DFT results

Platinum replacing hafnium (Pt_Hf) in HfB2 (#191) was studied in DFT-r2SCAN (remark: not checked against measurements; may not be converged with the cell's size), where its defect formation energy of dissolved Pt, chemical potentials fixed by bulk Pt and bulk Hf equals 5.77 eV.
a regular Si atom (as a self-trapping site) near the interface of SiO2 on Si(001) (model 4) (4-coordinated site (all O) in amorphous SiO2, 2.9 Å away from interface 1) was studied in DFT-HSE06 (remark: one site in one model; shallow levels aren't counted), where its stable charge q for E_V ≤ E_F ≤ E_C of Si equals 0.00 e.
The band of the antisymmetric C-H stretch of CH3 bonded to N (the 3rd highest in wavenumber of 3 such; one mode per cell) at the reacting site before the step O-H* + (O)2Hf(NEtMe)2* → (O)3Hf(NEtMe)* + HNEtMe (earlier: Hf(NEtMe)4 binds at O-H and loses NEtMe as HNEtMe, then the grafted group loses NEtMe as HNEtMe to another O-H) on amorphous SiO2 with 4.1 OH per nm² (1.5 nm² cell) was studied in r2SCAN+rVV10 (remark: one small patch, and a learned potential made the glass), where its average bond length for the stretching mode equals 1.100 Å and its Cartesian interatomic force constant along the bond equals 27.6 eV/Å².
adsorbed CH3CH(CH3)NH → adsorbed CH3CH(CH3)N + adsorbed H on θ-CuAl2(101) with Al/Cu termination was studied in r2SCAN+rVV10//rev-vdW-DF2 (remark: the same calculation in rev-vdW-DF2 missed its lab check), where its energy barrier for the surface reaction from the adsorbed initial state equals 1.59 eV.
Within DFT-PBEsol, the band of the O-H stretch of hydrogen-bonded OH bonded to two Al and Ru (one mode per cell) at the reacting site after the step Ru(chd)(CO)3 → Ru(chd)(CO)2* + CO (chd = 1,3-cyclohexadiene) on hydroxylated α-Al2O3(0001), with 15.3 bridging OH per nm² (1.4 nm² cell) (remark: the product may have lower forms) is found to have an average bond length for the stretching mode of 0.998 Å.
Within rev-vdW-DF2, an ordered monolayer of the silanetriol C10H7F17O3Si (O-H* + R-Si(OH)3 → O-Si(OH)2R* + H2O, R = 1H,1H,2H,2H-perfluorodecyl) on 4H-SiC(0001) with one OH on every top-layer Si atom (3.05 molecules/nm², 1 per cell) (remark: on the hexagonally stacked one of this polytype's two terraces; the silanes aren't cross-linked; the reference surface relaxed to a lower form) is found to have a number of gauche torsions along the tails, N_g of 0 per cell, an average number of bonds formed with the substrate of 1 per molecule and a length of the bond between the molecule's silicon atom and the surface oxygen atom of 1.64 Å.
P at the coincidence interface of Ru(0001) with two sheets of graphene (substituting on the most compressed Ru site, one solute atom per 0.82 nm², matched at 13:16 surface cells, rotated by 13.9°, graphene strained by -1% and -1%) was studied in r2SCAN+rVV10 (remark: not checked against measurements; an idealized interface, with no sites tried inside the graphene), where its segregation energy relative to a substitutional site in bulk Ru (negative = favorable segregation) equals -1.35 eV.
the Mo(110)/w-Al0.67Sc0.33N(0001)/Mo(110) capacitor in short circuit (8 cation planes thick, ordered alloy with zigzag chains of the rarer cation, bcc Mo strained to fit the film, abrupt single-domain model, with Al in place of all the outermost cations at its top interface) was studied in TASK on r2SCAN+rVV10 geometries (remark: not checked against measurements; such voltages were far off in lab checks, mostly with the wrong sign), where its built-in voltage (Φ_Bn,top − Φ_Bn,bottom)/q at D = 0 equals 0.01 V.
Interstitial K in zinc-blende ZnS (F-43m) was studied in r2SCAN with HSE06 band edges (remark: a lower state may be missing; a further charge may be stable), where its highest stable defect charge state equals 1 e and its lowest thermodynamically stable charge state equals 0.00 e.
An O atom (neighbours Ga at 1.90 Å (which has 4 O), Ga at 1.90 Å (3 O), Ga at 1.97 Å (5 O); 2.42 Å from the defect) at an O vacancy holding one H (charge -1; as H on metal; the missing O was bonded to 3 Ga; nearest metals Ga at 1.7 Å, Ga at 1.8 Å, Ga at 2.2 Å, In at 3.2 Å and Ga at 3.4 Å) in amorphous In-Ga oxide (In:Ga = 1:5) was studied in HSE06 ΔSCF on r2SCAN geometries (remark: not checked against measurements; a learned potential made the glass; metals trap two of the electrons, and in HSE06 such forms are almost never as stable as charge +1; without the cell's charged background, about 0.2 eV higher per unit of positive charge), where its core-electron binding energy shift ΔCEBE of O 1s from the O mean in the defect-free film equals 0.45 eV.
Within DFT-r2SCAN, C diffusion along the Σ5 (001) twist grain boundary in fcc Cu (remark: this method missed its lab check; may depend on the cell's width) is found to have an Arrhenius activation energy for diffusion along [-130], including any point-defect formation term of 0.69 eV, an activation energy in the easiest direction minus the bulk value of -0.47 eV and a Q_gb − Q_v + E_seg (minimum over directions, E_seg < 0 for segregation) of -1.34 eV.
As on N's site next to P on N's site in wurtzite GaN (P63mc) (charge +1, spin 1/2, about C1 symmetry, nucleus: Ga with 3 N at 1.92 to 1.93 Å and 1 P at 2.28 Å, 5.04 Å from the atom with the most spin) was studied in DFT-HSE06 (remark: the isotropic part lacks core polarization), where its isotropic hyperfine parameter a(⁶⁹Ga) equals 83.2 MHz and its dipolar hyperfine coupling T(⁶⁹Ga) (A∥ = A_iso + 2T) equals 22.3 MHz.